When Y on Zr's site in Pb2ZrTiO6 (R3m) is calculated with r2SCAN (remark: this charge state isn't settled), the distance from the Y atom to its nearest neighbour, O (charge +1) is 2.11 Å, the displacement of the Y atom from the lattice site (charge +1) is 0.29 Å, the distance from the Y atom to its nearest neighbour, O (charge -1) is 2.13 Å and the displacement of the Y atom from the lattice site (charge -1) is 0.16 Å.